Calculated properties

1. am-InGaZnO4, O atom (neighbours Ga at 1.83 Å (which has 4 O), In at 2.18 Å (6 O), In at 2.21 Å (6 O); 3.71 Å from the defect) at an O vacancy holding one H (charge -1; as H on metal; the missing O was bonded to 1 In and 2 Ga; nearest metals Ga at 1.5 Å, Zn at 1.6 Å, Zn at 2.3 Å, Ga at 2.5 Å and Ga at 3.0 Å): r2SCAN (remark: such values missed their lab check; a learned potential made the glass; metals trap two of the electrons, and in HSE06 such forms are almost never as stable as charge +1) quadrupole coupling C_Q of ¹⁷O 4.79 MHz, field-gradient asymmetry η 0.39
2. heavily doped InGaZnO4 (R3m) in which 1.4×10²¹ tantalum atoms per cm³ replace 11.1% of the indium atoms, crystal with Ga and Zn in separate layers, periodic array of neutral dopants, at the undoped r2SCAN lattice, no spin-orbit coupling: HSE06 on r²SCAN geometries (remark: this method missed its lab check) rise of the absorption edge (undoped host with as many electrons in rigid bands) 1.902 eV, optical effective mass (undoped host with as many electrons in rigid bands) 0.619 m_e, unscreened plasma energy (undoped host with as many electrons in rigid bands) 2.46 eV
3. 4H-silicon carbide, F_C defect, 4H polytype, charge +2, spin 1/2, on the quasi-cubic site of C, about Cs symmetry, nucleus: C with 4 Si at 1.87 to 1.89 Å, 4.55 Å from the atom with the most spin, mean of 2 alike: HSE06 (remark: this charge is never the stable one) principal ¹³C hyperfine value (smallest in size) 16.6 MHz, principal ¹³C hyperfine value (middle in size) 16.8 MHz, principal ¹³C hyperfine value (largest in size) 18.3 MHz, core-polarization part of the isotropic ¹³C hyperfine coupling -0.07 MHz
4. intermediate in the aqueous cleavage of the Si-C bond of Si(CH3)3-CH3 (a cluster model of a low-k organosilicate) by acid hydrolysis with H3O⁺, 3 further explicit waters, etchant at 1 mol/L, dissociative path; at this point: with the bond broken and nothing in its place: B3LYP-D4/C-PCM Si-C distance (bond to the leaving group) 2.573 Å
5. p(2×2)-reconstructed Si(100) slab (initially adsorbate-free, tilted dimers) with F added at a surface density of 6.8 nm⁻², recoil ejection of F from the surface, kick along the outward normal to the F atom, which has 1 F-Si bond to the surface and is outermost, 1.18 nm² cell at 0 K, one trajectory after a recoil of 6.918 eV: r²SCAN molecular dynamics magnetic moment within the F's atomic spheres (at 6.73 fs) 0.00 μB, magnetic moment within the F's atomic spheres (at 14.88 fs) 0.00 μB, magnetic moment within the F's atomic spheres (at 25.39 fs) 0.36 μB, magnetic moment within the F's atomic spheres (at 36.53 fs) 0.52 μB, magnetic moment within the F's atomic spheres (at 53.01 fs) 0.56 μB
6. MoCl5 + SiF2 → Mo(SiClF2)Cl4 (insertion, gas phase): CCSD(T)//ωB97X-D3(BJ) (remark: the same calculation in ωB97M-V missed its lab check on transition metals' reaction enthalpies) reaction enthalpy at 298 K -181.8 kJ/mol
7. TiRuP [P-62m], r2SCAN structure: r²SCAN + Boltzmann transport with a constant mean free path (remark: not checked against measurements) transverse orbital magnetoresistance Δρ/ρ (averaged over three axes, with field times mean free path at 100 T nm) 2.4 %, transverse orbital magnetoresistance Δρ/ρ (averaged over three axes, with field times mean free path at 1000 T nm) 56 %, longitudinal orbital magnetoresistance Δρ/ρ (averaged over three axes, with field times mean free path at 100 T nm) 1.1 %, longitudinal orbital magnetoresistance Δρ/ρ (averaged over three axes, with field times mean free path at 1000 T nm) 25 %
8. Cu [Fm-3m], solute Mo on the (111) surface, unreconstructed, with the B step (close-packed, with a triangular microfacet), on the vicinal (332) surface with terraces 11.7 Å wide, one Mo per 7.6 Å of step, with Mo in place of a top-layer Cu atom at the step's foot: r²SCAN+rVV10 on rescaled PBEsol geometries (remark: relaxed with another moment than this method's; a lower electronic state may be missing) magnetic moment of Mo 0.9 μB
9. ZB indium phosphide, V_P defect, charge +2, spin 1/2, about C3v symmetry, nucleus: In with 4 P at 2.55 to 2.59 Å, 3.99 Å from the atom with the most spin, mean of 3 alike: r²SCAN on HSE06 geometries (remark: this charge is never the stable one; the isotropic part lacks core polarization; in a test radical the isotropic part was over 25% off the all-electron value) isotropic ¹¹⁵In hyperfine coupling a 15.4 MHz, axial ¹¹⁵In hyperfine coupling b (A∥ = a + 2b) 2.16 MHz
10. surface step CH2CO* + O* → CHCO* + OH* on the (10-11) face of ruthenium: harmonic transition-state theory on RPBE//rev-vdW-DF2 log10 of the forward rate constant in s⁻¹ (200 °C, per site at unit coverages) 0.0, log10 of the forward rate constant in s⁻¹ (300 °C, per site at unit coverages) 2.4, log10 of the forward rate constant in s⁻¹ (400 °C, per site at unit coverages) 4.1, log10 of the backward rate constant in s⁻¹ (300 °C, per site at unit coverages) 5.5
11. alpha-quartz silica, (Al_Si–Mg_Si) defect complex, charge -1, C1 symmetry: PBEsol at r²SCAN's lattice mean distance from Al to 3 O neighbours (for the defect's Al) 1.720 Å, bond length O-O (at the defect) 1.507 Å
12. sphalerite-type AlN with Gd occupying 16.7% of the cation sublattice, stress-free, one quasi-random Al40Gd8N48 cell: LDA (remark: not checked against measurements) lattice constant a 4.488 Å
13. gaseous InCl2Br⁻, doublet, anion of: bromodichloroindium: ωB97X-D3(BJ) zero-point energy 0.065 eV
14. 1L-NbOBr2 in the NbOI2-type phase, at +4% strain along the halogen-bridged axis with the other axis held, relaxed from a polar start: PBEsol (remark: not checked against measurements) 2D stress along the metal-oxygen chain axis (positive if tensile) 0.24 N/m, 2D stress along the halogen-bridged axis (positive if tensile) 2.46 N/m
15. NiSi2, open step along [11-2] on the (111) surface, fluorite structure, unreconstructed, terrace ending in a whole Si-Ni-Si layer, one layer high, from the vicinal (132) surface with terraces 7.6 Å wide, lowest-energy edge termination in PBEsol at midway chemical potentials, whose least coordinated atom is Si with 5 neighbours, stoichiometric, for the Si atom with 9 neighbours within 2.80 Å: PBEsol outward displacement from the bulk site (normal to the vicinal surface) 0.13 Å, mean change in its bond lengths from the bulk 0.8 %
16. gas-phase reaction SbCl2(hmds) → SbCl2 + hmds, hmds: bis(trimethylsilyl)amido: PBE0-D3(BJ) Sb-N distance to the leaving ligand in the reactant 2.002 Å, total Wiberg-Mayer bond order to the leaving ligand 0.92, relaxed force constant of the bond that breaks 296 N/m, Bader charge on the leaving ligand in the reactant -0.48 e, electronic dissociation energy to unrelaxed fragments 325 kJ/mol
17. amorphous In-Ga-Zn-O (In:Ga:Zn = 3:1:1), O atom (bonded to 2 In and 1 Ga; 2.82 Å from the defect) at an O vacancy (charge 0; the missing O was bonded to 3 In; nearest metals In at 1.7 Å, In at 1.8 Å, In at 2.2 Å, In at 3.2 Å and Ga at 3.6 Å): LAK on r²SCAN geometries (remark: such values missed their lab check; a learned potential made the glass) quadrupole coupling C_Q of ¹⁷O 3.60 MHz
18. clean (110) surface of tungsten, HfI4 adsorbed on a full inhibitor layer of trimethoxy(propyl)silane (bound by Si(nPr)(OMe)3 → SiC5H13O2* + CH2O* + ½ H2; 2.0 per nm²), 1.48 nm² cell: transition-state theory on r²SCAN+rVV10 (remark: not checked against measurements; with estimated vibrations) Arrhenius activation energy of molecular desorption (250 °C) 0.61 eV, log10 of the prefactor of molecular desorption in s⁻¹ (250 °C) 17.8, log10 of the rate constant of molecular desorption in s⁻¹ (150 °C) 10.5, log10 of the rate constant of molecular desorption in s⁻¹ (250 °C) 11.9, log10 of the rate constant of molecular desorption in s⁻¹ (350 °C) 12.8
19. hcp osmium, r2SCAN structure: PBEsol + Boltzmann transport with a constant mean free path (remark: the same calculation in r2SCAN missed its lab check; the mean Hall coefficient's sign depends on the scattering that is assumed) ordinary weak-field Hall coefficient at 295 K (negative if electron-like) (field along a) 0.158 ×10⁻¹⁰ m³/C, ordinary weak-field Hall coefficient at 295 K (negative if electron-like) (field along c) -0.369 ×10⁻¹⁰ m³/C, ordinary weak-field Hall coefficient at 295 K (negative if electron-like) (averaged over directions) -0.018 ×10⁻¹⁰ m³/C
20. amorphous indium gallium oxide with an atomic In:Ga ratio of 2:1, O atom (bonded to 2 In and 1 Ga; 2.74 Å from the defect) at an O vacancy (charge +2; the missing O was bonded to 1 In and 2 Ga; nearest metals Ga at 2.3 Å, Ga at 2.4 Å, In at 2.4 Å, Ga at 3.1 Å and Ga at 3.1 Å): LAK on r²SCAN geometries (remark: such values missed their lab check; a learned potential made the glass; the structure isn't a minimum in HSE06; includes a lasting rearrangement of the glass) quadrupole coupling C_Q of ¹⁷O 5.38 MHz
21. substitution of C3H3N2⁻ for H2O in aqueous [In(H2O)6]³⁺ to form [In(C3H4N2)(OH)(H2O)4]²⁺, ligand, in any protonation state: pyrazole: r²SCAN-D4/SMD//B3LYP-D4 with 12 explicit outer waters (remark: the same calculation in ωB97M-V/SMD missed its lab check; the method's mean absolute error on like measurements is 1.9 log units; a structure keeps a stray imaginary mode) log10 of the binding constant at 25 °C 12.1
22. I loss from adsorbed Mo(NH2)I3 to give Mo(NH2)I2* and I* on β-Mo2N(001) with Mo/N termination: harmonic transition-state theory on RPBE//rev-vdW-DF2 (remark: the program warned about an electronic state; close to its periodic image, so may depend on the cell's size; further bonds break past the saddle) log10 of the forward rate constant in s⁻¹ (200 °C) 13.0, log10 of the forward rate constant in s⁻¹ (300 °C) 13.0, log10 of the forward rate constant in s⁻¹ (400 °C) 13.0
23. amorphous indium gallium oxide with an atomic In:Ga ratio of 3:1, In atom (bonded to 6 O at 2.11 to 2.61 Å), defect-free, quenched sample 4: r2SCAN (remark: such values missed their lab check, which had only other elements; a learned potential made the glass) quadrupole coupling C_Q of ¹¹⁵In 264 MHz, field-gradient asymmetry η 0.11
24. the Ta adatom on Si/Ta-terminated C40 TaSi2(11-20), ideal cut, lowest-energy termination: RPBE (remark: the same calculation in r2SCAN missed its lab check on pure metals' adatoms; a lower path may exist; this ideal face wouldn't be stable in equilibrium) migration barrier (along [001]) 3.27 eV, activation energy of diffusion, formation plus migration (along [001], stoichiometric crystal at 300 °C) 4.29 eV, migration barrier counted from the lowest metastable state on its path (along [001]) 2.58 eV, migration barrier (across [001]) 2.79 eV, activation energy of diffusion, formation plus migration (across [001], stoichiometric crystal at 300 °C) 3.81 eV, migration barrier counted from the lowest metastable state on its path (across [001]) 1.50 eV
25. gas-phase reaction ZrCp(OH)3 → ZrCp(OH)2 + OH: r²SCAN-D4//PBE0-D3(BJ) (remark: not checked against measurements) bond dissociation enthalpy at 298 K 481.1 kJ/mol
26. La-doped wurtzite AlN (8.33% of cations replaced), dopants in full columns along [0001], stress-free, Al44La4N48 cell: r²SCAN+rVV10 longitudinal sound speed along c at open circuit 10.35 km/s
27. an isolated pair of neutral Co and As atoms, lowest electronic state found, head-on collision, by centre-of-mass energy: scalar-relativistic CCSD(T) (remark: not checked against measurements) distance of closest approach (at 1 eV) 1.720 Å, distance of closest approach (at 3 eV) 1.614 Å, distance of closest approach (at 10 eV) 1.438 Å, distance of closest approach (at 30 eV) 1.236 Å
28. N_O in amorphous In-Ga oxide (In:Ga = 1:2), at an O site originally bonded to Ga at 1.79 Å, Ga at 1.83 Å, Fermi level at the conduction band minimum, against ½N2 and ½O2: r2SCAN (remark: a learned potential made the glass; not checked against measurements, and a related check on crystals missed; a single hole may be bound too weakly; one site in one model) formation energy (charge 0) 4.51 eV
29. w-AlN:(Hf,C) with Hf substituting 2.08% of cations and C substituting 2.08% of anions, stress-free, one quasi-random Al47HfCN47 cell: r²SCAN+rVV10 (remark: this method missed its lab check) electromechanical coupling kt² 8.3 %
30. B at the coincidence interface of Ru(0001) with N-terminated WC-type TaN(0001), one solute atom per 1.01 nm², matched at 16:13 surface cells, rotated by 13.9°, TaN strained by 2.2% and 2.2%: RPBE (remark: the same calculation in r2SCAN missed its lab check; an idealized interface, with no sites tried inside the TaN; the fracture surfaces are metastable) Rice-Wang change in the work of separation per solute atom (negative if embrittling) (solute on the TaN fracture surface) -1.31 eV
31. P-doped Si3Ge (P-4m2, 2.08% of Si sites substituted, 7.5×10²⁰ cm⁻³), ordered alloy, periodic array of neutral dopants, site beside 4 Si, at the undoped r2SCAN lattice, site symmetry -42m, no spin-orbit coupling: TASK on r²SCAN geometries (remark: not checked against measurements; another form is close in energy, and other methods may prefer it) number of free electrons per dopant 1
32. gas-phase dissociative ionization e⁻ + GaCl3(NHMe2) → GaCl3 + HNMe2⁺ + 2 e⁻: ωB97M-V//ωB97X-D3(BJ) (remark: not checked against measurements) thermochemical threshold energy at 0 K 9.80 eV